With r²SCAN+rVV10, we obtain for trimethylaluminium adsorbed on methylated amorphous SiO2 with 2.8 Si-CH3/nm² and 1.4 OH/nm² (model of SiOCH) (in-plane cell area 1.45 nm²) (remark: one patch of a glass that a learned potential made; the slab may have a lower form) a shortest aluminum–oxygen distance, from the molecule to the surface of 2.04 Å and a Bader charge of the adsorbate of 0.05 e. With r²SCAN+rVV10, we obtain for trimethylaluminium adsorbed on a-Al2O3 (7.2 OH/nm²) (in-plane cell area 1.11 nm²) (remark: includes a surface proton's move; one patch of a glass that a learned potential made; the slab has a lower form) a shortest aluminum–oxygen distance, from the molecule to the surface of 1.90 Å and a Bader charge of the adsorbate of 0.04 e.